Sr2MgBiSb in Cmc21
functional: r2SCAN+rVV10
largest phonon frequency in the Brillouin zone: 265 cm⁻¹
maximum ω_LO(Γ): 257 cm⁻¹
arithmetic mean of the phonon frequencies: 116 cm⁻¹
Debye temperature from the first moment of the phonon density of states: 223 K
largest frequency gap in the phonon band structure: 23 cm⁻¹
zero-point energy correction: 21.7 meV per atom

Co2(TeO3)Cl2 in P2_1/m
functional: r2SCAN+U+rVV10
largest phonon frequency in the Brillouin zone: 786 cm⁻¹
maximum ω_LO(Γ): 786 cm⁻¹
arithmetic mean of the phonon frequencies: 277 cm⁻¹
Debye temperature from the first moment of the phonon density of states: 531 K
largest frequency gap in the phonon band structure: 48 cm⁻¹
zero-point energy correction: 51.5 meV per atom

Sm3Si6N11 in P4bm
functional: r²SCAN
constant-volume specific heat (Cv, 298 K): 0.398 J/g·K

NbNiB2 in Pnma
functional: r²SCAN
Nb phonon band center: 209 cm⁻¹
Ni phonon band center: 244 cm⁻¹
B phonon band center: 582 cm⁻¹

YAgSe2 in P2_12_12_1, p-type transport
functional: HSE06 with spin–orbit coupling
Seebeck coefficient S at T = 300 K and doping concentration 1e+18 cm⁻³: 419 uV/K
Seebeck coefficient S at T = 300 K and doping concentration 1e+19 cm⁻³: 226 uV/K
Seebeck coefficient S at T = 300 K and doping concentration 1e+20 cm⁻³: 76 uV/K
Seebeck coefficient S at T = 300 K and doping concentration 1e+21 cm⁻³: 31 uV/K

beta-Ga2Se3 in Cc
functional: r²SCAN
electron-phonon contribution to the band gap temperature coefficient at 300 K (fixed lattice): -0.61 meV/K
band gap ZPR at fixed lattice parameters: -87 meV
electron-phonon renormalization of the band gap at 300 K (fixed lattice): -225 meV

CrP2O7 in P2_1
functional: r2SCAN+U and HSE06
remark: signs depend on the cell's orientation
piezoelectric strain constant d14: -0.7 pC/N
piezoelectric strain constant d16: -4.1 pC/N
piezoelectric strain constant d21: 0.0 pC/N
piezoelectric strain constant d22: -3.0 pC/N
piezoelectric strain constant d23: 5.5 pC/N
piezoelectric strain constant d25: 2.3 pC/N

K2BaMo2O8 in R-3m, p-type transport
functional: HSE06 with spin–orbit coupling
remark: The holes are so heavy that they may hop rather than move in bands, which the calculation assumes
Seebeck coefficient S at T = 300 K and doping concentration 1e+18 cm⁻³: 708 uV/K
Seebeck coefficient S at T = 300 K and doping concentration 1e+19 cm⁻³: 510 uV/K
Seebeck coefficient S at T = 300 K and doping concentration 1e+20 cm⁻³: 314 uV/K
Seebeck coefficient S at T = 300 K and doping concentration 1e+21 cm⁻³: 142 uV/K

AuGeSiP3 in Cm, at T = 300 K
functional: r²SCAN
Λ_median of heat-carrying phonons: 160 nm
median v_g of heat-carrying phonons: 2.7 km s⁻¹
median relaxation time τ of the heat carriers: 61 ps

Ba2Mn2Sb2O in P63/mmc
functional: r2SCAN+rVV10
1D u_rms(Ba) at 0 K: 0.039 Å
1D u_rms(Mn) at 0 K: 0.046 Å
1D u_rms(Sb) at 0 K: 0.039 Å
1D u_rms(O) at 0 K: 0.061 Å

magnesium pyrovanadate (Mg2V2O7) in C2/c, at T = 600 K
functional: r²SCAN
100 × F_cubic/F_harmonic at classical thermal displacements: 21
four-phonon percentage of the total scattering rate of heat-carrying phonons: 36
coherences' conductivity κ_C as a percentage of total lattice thermal conductivity: 45

SrYAgTe2Se in Cmcm
functional: HSE06 with spin–orbit coupling
n_i at 900 K: 1e+16 per cm³